Calculated properties

| compound | system | theory | remark | result |
|---|---|---|---|---|
| H abstraction from adsorbed SiH$_3$OC(CH$_3$)(CHC(CH$_3$)(O)), giving SiH$_2$OC(CH$_3$)(CHC(CH$_3$)(O))* + H*, on Ru(0001) | - | r²SCAN+rVV10//rev-vdW-DF2 | the same calculation in rev-vdW-DF2 missed its lab check; it probably has a faster way to split; no saddle, as the path falls straight to the products; a reactant or product has no intact minimum | energy of the proposed path's top relative to the gas-phase reactant -4.85 eV |
| Zn(C$_2$H$_5$)$_2$* → Zn(C$_2$H$_5$)* + C$_2$H$_5$* on Mo(110) precovered with 10.7 F atoms/nm² | 1.12 nm² surface supercell | RPBE//rev-vdW-DF2 | the layer has a lower arrangement that the search missed; the layer rearranges into a higher form than its reference, and a lower one may exist; no saddle, as the path falls straight to the products | energy of the proposed path's top relative to the gas-phase reactant 0.16 eV |
| O-transfer step from adsorbed O$_3$ to the Ni(111) surface, O$_3$* → O$_2$* + O* | - | RPBE//rev-vdW-DF2 | it probably has a faster way to split; no saddle, as the path falls straight to the products | energy of the proposed path's top relative to the gas-phase reactant -1.74 eV |
| reaction O2* → 2 O* on Al-terminated RuAl(100) precovered with 16.7 O per nm² | 1.07 nm² surface supercell | optB88-vdW//rev-vdW-DF2 | the same calculation in rev-vdW-DF2 missed its lab check on clean surfaces' barriers; the layer has a lower arrangement that the search missed; the barrier may be too high, as the path starts above the reactants' lowest state; the surface itself rearranges; counts from the reactant's rearranged layer; the top may be too high, as its layer is in a higher form than the reactant's; any barrier to entering the layer is left out; no saddle was found on the path | energy of the proposed path's top relative to the gas-phase reactant -2.62 eV |
| SiH$_4$* → SiH$_3$* + H* on Rh(111) already carrying 4.0 × 10¹⁴ Cl adatoms/cm² | 1.01 nm² surface supercell | optB88-vdW//rev-vdW-DF2 | the same calculation in rev-vdW-DF2 missed its lab check on clean surfaces' barriers; any barrier to entering the layer is left out; no saddle was found on the path; further bonds break past the saddle | energy of the proposed path's top relative to the gas-phase reactant -0.46 eV |
| the reaction O2* → 2 O* on Al/Ni-terminated NiAl(110) | - | r²SCAN+rVV10//rev-vdW-DF2 | the same calculation in rev-vdW-DF2 missed its lab check; it probably has a faster way to split; no saddle, as the path falls straight to the products; a reactant or product has no intact minimum | energy of the proposed path's top relative to the gas-phase reactant -1.71 eV |
| the reaction SiCl3I* → SiCl3* + I* on Sc/Si-terminated ScSi(010) (axes c < a < b) | - | optB88-vdW//rev-vdW-DF2 | the same calculation in rev-vdW-DF2 missed its lab check; it probably has a faster way to split; no saddle, as the path falls straight to the products; a reactant or product has no intact minimum | energy of the proposed path's top relative to the gas-phase reactant -3.56 eV |
| the reaction H2* → 2 H* on Ir(111) precovered with 3.1 acac per nm² | 1.61 nm² cell, acac: acetylacetonate | optB88-vdW//rev-vdW-DF2 | the same calculation in rev-vdW-DF2 missed its lab check on clean surfaces' barriers; the layer has a lower arrangement that the search missed; the search may have missed a lower arrangement of the layer; no saddle, as the path falls straight to the products | energy of the proposed path's top relative to the gas-phase reactant -0.04 eV |
| MoSi$_2$(112) surface reaction MoO$_2$Cl$_2$* → MoO$_2$Cl* + Cl* (tetragonal structure, Si-terminated slab, 8.1 at./nm² of preadsorbed Cl) | 1.24 nm² surface supercell | r²SCAN+rVV10//rev-vdW-DF2 | the same calculation in rev-vdW-DF2 missed its lab check on clean surfaces' barriers; the layer has a lower arrangement that the search missed; the surface itself rearranges; the layer rearranges into a higher form than its reference, and a lower one may exist; may include a further rebuilding of the surface; no saddle was found on the path | energy of the proposed path's top relative to the gas-phase reactant -0.81 eV; energy of the proposed path's top less that on the clean surface, both relative to the gas 2.46 eV |
| Al(CH$_3$)$_2$F(ads) → Al(CH$_3$)F(ads) + CH$_3$(ads) on W(110) | - | optB88-vdW//rev-vdW-DF2 | the same calculation in rev-vdW-DF2 missed its lab check; no saddle, as the path falls straight to the products; the top lies below the separated reactants or products | energy of the proposed path's top relative to the gas-phase reactant -1.91 eV |
| elementary reaction SiH$_2$I$_2$* → SiHI$_2$* + H* on the Si-terminated (111) surface of C54-phase TiSi$_2$ at a preadsorbed Ti coverage of 17.6 nm⁻² | 1.36 nm² surface supercell | optB88-vdW//rev-vdW-DF2 | the same calculation in rev-vdW-DF2 missed its lab check on clean surfaces' barriers; no saddle, as the path falls straight to the products; a reactant or product has no intact minimum; further bonds break past the saddle | energy of the proposed path's top relative to the gas-phase reactant -4.56 eV |
| CH$_3$I* → CH$_3$* + I* on Hf/N-terminated HfN(100) | - | RPBE//rev-vdW-DF2 | no saddle, as the path falls straight to the products; a reactant or product has no intact minimum | energy of the proposed path's top relative to the gas-phase reactant -0.17 eV |